Simulation summary

monoclinic AgC$_{2}$F$_{12}$Fe$_{2}$O$_{4}$Sn [C2/m, No. 12]
functional: r2SCAN+rVV10, by a search for non-collinear orders
net magnetic moment (non-collinear calculation): 0.00 μB per formula unit

rhombohedral Mn$_{3}$P$_{2}$ (manganese(II) phosphide) [R32, No. 155]
functional: r2SCAN, by a search for non-collinear orders
net magnetic moment (non-collinear calculation): 0.00 μB per formula unit

Zr2Ta2Mn3 [P6/mmm]
functional: r2SCAN, by a search for non-collinear orders
net magnetic moment (non-collinear calculation): 2.39 μB per formula unit

cubic Mn$_{3}$O$_{6}$W [Pa-3, No. 205]
functional: r2SCAN+U, by a search for non-collinear orders
net magnetic moment (non-collinear calculation): 0.00 μB per formula unit

hexagonal FeO$_{3}$Sc
functional: r2SCAN+U, by a search for non-collinear orders
net magnetic moment (non-collinear calculation): 0.00 μB per formula unit

KBa2SrCrTiRu2O12 [Cmme]
functional: r2SCAN+U, by a search for non-collinear orders
net magnetic moment (non-collinear calculation): 1.89 μB per formula unit

Fe12ThO20 [F23]
functional: r2SCAN+U, by a search for non-collinear orders
net magnetic moment (non-collinear calculation): 0.00 μB per formula unit

triclinic Hf$_{2}$MoO$_{6}$ [P-1, No. 2]
functional: r2SCAN+U, by a search for non-collinear orders
net magnetic moment (non-collinear calculation): 2.00 μB per formula unit

LaCuO3 [Fd-3m]
functional: r2SCAN+U, by a search for non-collinear orders
net magnetic moment (non-collinear calculation): 0.00 μB per formula unit

hexagonal CuMnO$_{5}$Sc$_{2}$ [P-6m2, No. 187]
functional: r2SCAN+U, by a search for non-collinear orders
net magnetic moment (non-collinear calculation): 0.00 μB per formula unit

rhombohedral Ba$_{2}$O$_{14}$ReTi$_{5}$ [R-3m, No. 166]
functional: r2SCAN+U, by a search for non-collinear orders
net magnetic moment (non-collinear calculation): 0.00 μB per formula unit

PbCuO2 [P-3m1]
functional: r2SCAN+U+rVV10, by a search for non-collinear orders
net magnetic moment (non-collinear calculation): 0.00 μB per formula unit

CuHgO2 [C2/m]
functional: r2SCAN+U+rVV10, by a search for non-collinear orders
net magnetic moment (non-collinear calculation): 0.00 μB per formula unit

monoclinic Fe$_{3}$Mo$_{2}$O$_{9}$ [P2$_{1}$, No. 4]
functional: r2SCAN+U, by a search for non-collinear orders
net magnetic moment (non-collinear calculation): 0.37 μB per formula unit

Fe2Ti2O7 [Cm]
functional: r2SCAN+U, by a search for non-collinear orders
net magnetic moment (non-collinear calculation): 0.00 μB per formula unit

trigonal CuLiMnSe$_{2}$ [P3m1, No. 156]
functional: r2SCAN, by a search for non-collinear orders
net magnetic moment (non-collinear calculation): 0.00 μB per formula unit